Calculated properties

| Compound | System | Functional | Remark | Result |
|---|---|---|---|---|
| V_O–N complex near the a-Al2O3/a-InGaZnO4 interface | depth in a-Al2O3 = 5.1 Å, relative to interface 2 | HSE | one site in one model; includes a wider rearrangement of the stack; an unsure charge correction; this method missed its lab check | transition level above valence band of amorphous InGaZnO4 (+4/+2) 1.79 eV |
| O vacancy in the vicinity of the a-InGaZnO4/a-SiO2 interface (model no. 2) | at a depth of 4.4 Å in amorphous SiO2 from interface 1, 2-fold coordinated by Si | TASK | one site in one model; a metastable level in HSE06; a nearby site is lower; a lower state of another sort isn't counted; not converged with the cell's size; the same calculation in HSE06 missed its lab check | transition level above valence band of amorphous InGaZnO4 (+2/+1) 1.73 eV |